[HSE06 hybrid DFT] α-Si3N4 [P31c], Gd on Si's site, on the 6c site with 4 N neighbours at a mean 1.74 Å: closest gadolinium–nitrogen distance, charge state -3 = 2.14 Å, off-center displacement of Gd (charge state -3) = 0.36 Å